{"formula": "Ta diffusion along the (11-23)[1-100] symmetric tilt grain boundary in hcp Ru", "xc": "PBEsol", "remark": "the same calculation in r2SCAN missed its lab check", "excess energy of Ta on a substitutional site over the most favorable Ta configuration there [eV]": 0.00, "excess energy of the Ta_Ru–V_Ru defect complex over the most favorable Ta state there [eV]": 1.62, "energy difference between the Ta interstitial or interstitialcy and the most stable state of Ta there [eV]": 1.78}
{"formula": "gaseous RuCpMe", "case": "name: (cyclopentadienyl)(methyl)ruthenium", "xc": "G0W0@ωB97X-D3(BJ)//ωB97X-D3(BJ)", "remark": "not checked against measurements", "vertical ionization energy from occupied level 1 (counted from the HOMO, degenerate levels as one) [eV]": 7.2, "vertical ionization energy from occupied level 2 (counted from the HOMO, degenerate levels as one) [eV]": 7.7, "vertical ionization energy from occupied level 3 (counted from the HOMO, degenerate levels as one) [eV]": 8.9, "vertical ionization energy from occupied level 4 (counted from the HOMO, degenerate levels as one) [eV]": 10.1, "vertical ionization energy from occupied level 5 (counted from the HOMO, degenerate levels as one) [eV]": 10.3, "vertical ionization energy from occupied level 6 (counted from the HOMO, degenerate levels as one) [eV]": 12.9}